First-principles data

* 2H-AlN, vacancy–Ge complex (V_N–Ge_Al), charge -1, spin 1/2, about Cs symmetry, nucleus: Al with 3 N at 1.92 to 1.96 Å, 2.77 Å from the atom with the most spin, mean of 2 alike: HSE06 hybrid DFT (remark: this charge is never the stable one; the isotropic part lacks core polarization) ²⁷Al Fermi contact coupling A_iso 312 MHz, ²⁷Al dipolar hyperfine coupling b (A∥ = a_iso + 2b) 18.0 MHz
* corundum (Al2O3), interstitial Co (Co_i), charge +1, spin 1, about S6 symmetry, nucleus: Al with 6 O at 1.84 to 1.97 Å, 3.68 Å from the atom with the most spin, mean of 6 alike: r²SCAN on HSE06 geometries (remark: the isotropic part lacks core polarization) ²⁷Al Fermi contact coupling A_iso 2.38 MHz, ²⁷Al dipolar hyperfine coupling b (A∥ = a_iso + 2b) 0.50 MHz